First-principles data

r2SCAN+rVV10 predicts that C7H6O4N3S2Cl (P1) has a number of electrons in occupied 2p states per N atom of 3.8, an occupied N 2p band center relative to the valence band maximum of -4.75 eV, a number of electrons in occupied 3p states per S atom of 1.5, an occupied S 3p band center relative to the valence band maximum of -7.10 eV, a number of electrons in occupied 3p states per Cl atom of 5.0 and an occupied Cl 3p band center relative to the valence band maximum of -2.81 eV.
DFT-r2SCAN gives Sc7Ru3 (C2/m) a number of electrons in occupied 3d states per Sc atom of 1.8, a centroid of the occupied Sc 3d PDOS (E_F = 0) of -1.61 eV, a number of electrons in occupied 4d states per Ru atom of 7.6 and a centroid of the occupied Ru 4d PDOS (E_F = 0) of -2.00 eV.
DFT-r2SCAN predicts that BiSnSbO6 (P-31c) has a number of electrons in occupied 2p states per O atom of 5.0 and an occupied O 2p band center relative to the valence band maximum of -2.97 eV.
DFT-r2SCAN gives YTiSn (P4/nmm) a number of electrons in occupied 4d states per Y atom of 2.1, a centroid of the occupied Y 4d PDOS (E_F = 0) of -1.69 eV, a number of electrons in occupied 3d states per Ti atom of 2.8, a centroid of the occupied Ti 3d PDOS (E_F = 0) of -1.21 eV, a number of electrons in occupied 5s states per Sn atom of 1.3 and a centroid of the occupied Sn 5s PDOS (E_F = 0) of -7.70 eV.